## CH3CH(CH3)OH* → CH3C(CH3)OH* + H* on Ru(0001) precovered with 11.8 F/nm², supercell area of 1.02 nm²
rev-vdW-DF2 results
remark: this method missed its lab check on clean surfaces' barriers; the barrier may be too high, as the path starts above the reactants' lowest state; the barrier may be too low, as DFT didn't follow the whole path; any barrier to entering the layer is left out
transition-state level on the energy profile, with the gas-phase reactant as zero: -0.21 eV